Calculated properties

When the reaction F* + aniline → NHPh* + HF on amorphous Al2O3 with 7.2 F per nm² (1.11 nm² cell) is calculated with r2SCAN+rVV10 (remark: one patch of a glass that a learned potential made; the slab has a lower form), the length of the new N-Al bond in the product is 1.81 Å.